Computed values

Formula & Theory & Remark & Result \\
\hline
lone Zr adatom at a square-microfaceted A step on Pt(111) & transition-state theory on r²SCAN+rVV10 with PBEsol's prefactor & this method missed its lab check on barriers; the adatom is metastable, as it's lower once it enters or rearranges the surface; the slab's magnetism may be an artefact; the prefactor is assumed, and may be tenfold off; only a scale, as the barrier is under 3 kT & step-edge exchange rate per path for adatom descent at 25 °C 5e+11 s⁻¹; step-edge exchange rate per path for adatom descent at 100 °C 7.1e+11 s⁻¹; step-edge exchange rate per path for adatom descent at 250 °C 1.1e+12 s⁻¹; step-edge exchange rate per path for adatom descent at 400 °C 1.3e+12 s⁻¹ \\
lone Ru adatom at a square-microfaceted A step on Pd(111) & transition-state theory on PBEsol & the same calculation in r2SCAN+rVV10 missed its lab check on barriers; the adatom is metastable, as it's lower once it enters or rearranges the surface; the prefactor is assumed, and may be tenfold off; only a scale, as the barrier is under 3 kT & step-edge exchange rate per path for adatom descent at 25 °C 1.9e+12 s⁻¹; step-edge exchange rate per path for adatom descent at 100 °C 2e+12 s⁻¹; step-edge exchange rate per path for adatom descent at 250 °C 2.1e+12 s⁻¹; step-edge exchange rate per path for adatom descent at 400 °C 2.2e+12 s⁻¹ \\
lone Cu adatom at a square-microfaceted A step on Ag(111) & transition-state theory on r²SCAN+rVV10 & this method missed its lab check on barriers; the prefactor is assumed, and may be tenfold off & step-edge exchange rate per path for adatom descent at 25 °C 1.5e+08 s⁻¹; step-edge exchange rate per path for adatom descent at 100 °C 1e+09 s⁻¹; step-edge exchange rate per path for adatom descent at 250 °C 9e+09 s⁻¹; step-edge exchange rate per path for adatom descent at 400 °C 3e+10 s⁻¹ \\
lone Sb adatom at a square-microfaceted A step on Au(111) & transition-state theory on r²SCAN+rVV10 & this method missed its lab check on barriers; the prefactor is assumed, and may be tenfold off & step-edge exchange rate per path for adatom descent at 25 °C 1e+10 s⁻¹; step-edge exchange rate per path for adatom descent at 100 °C 3.2e+10 s⁻¹; step-edge exchange rate per path for adatom descent at 250 °C 1.1e+11 s⁻¹ \\